* ZnNi₉Sb₂ (P4/mmm, No. 123), Sn dopant on a Zn site, 1 in 4: DFT (r2SCAN) lattice constant a 3.661 Å, cell length c 10.89 Å, average distance from the impurity site to the 12 nearest atoms 2.591 Å, relative variation of the volume per atom 0.986 %
* Cs₄AsI (R-3m, No. 166): DFT-LDA computed energy gap between occupied and unoccupied states 0.000 eV
* CaYPt2 (P4/mmm), neutral Y-on-Pt antisite, 32-atom cell: optB88-vdW N(E) within ~0.4 eV of EF 0.505 states/eV per atom
* GeSb₂Te₄ (R3m, No. 160), Pt dopant on a Ge site, 1 in 4: r²SCAN+rVV10 (remark: doubtful) net μ_spin per cell 1.999 μB, maximum local spin moment 0.426 μB